DFT results

Crystal	System	Functional	Remark	a_iso(²⁷Al) [MHz]	²⁷Al dipolar hyperfine coupling b (A∥ = a_iso + 2b) [MHz]
wurtzite aluminum nitride	(Hf_Al–Be_Al) defect complex, charge -1, spin 1/2, about C1 symmetry, nucleus: Al with 4 N at 1.87 to 1.90 Å, 5.36 Å from the atom with the most spin	HSE06	the isotropic part lacks core polarization	18.2	0.91